DFT results

With r²SCAN+rVV10, we obtain for a Hg2AuRh3Y2(001) slab (space group Cmmm) a surface energy σ of 1.70 J m-2.
With r²SCAN, we obtain for a Fe2VB4(121) slab (space group Immm) a surface energy σ of 2.32 J m-2.
With GGA-PBEsol, we obtain for a Ga3Cu5(100) slab (space group Pmm2) a surface energy σ of 1.30 J m-2.
Calculations on an Al2CuAgS4(100) slab (space group Pc) with r²SCAN yield a surface energy σ of 0.55 J m-2.
Calculations on a Ni5Si(151) slab (space group Cmmm) with r²SCAN yield a surface energy σ of 2.30 J m-2.
Calculations on a Ta7Ba8O24(0001) slab (space group P3m1) with r²SCAN yield a surface energy σ of 0.54 J m-2.
Calculations on the (100) surface of LiHgO (space group I4/mmm) with r²SCAN yield a surface energy σ of 0.29 J m-2.
With r²SCAN, we obtain for an Al3Mn(110) slab (space group I4/mmm) a surface energy σ of 1.18 J m-2.
Calculations on a Bi3RhTi(010) slab (space group Cmmm) with r²SCAN+rVV10 yield a surface energy σ of 0.27 J m-2.
Calculations on the (111) surface of CoNi4Pt (space group Cmmm) with r²SCAN yield a surface energy σ of 2.26 J m-2.
With r²SCAN, we obtain for the (11-20) surface of BaV13O18 (space group R-3) a surface energy σ of 1.75 J m-2.
With r²SCAN+rVV10, we obtain for a (010)-oriented surface of antimony arsenide (SbAs) (space group Pbam) a surface energy σ of 0.31 J m-2.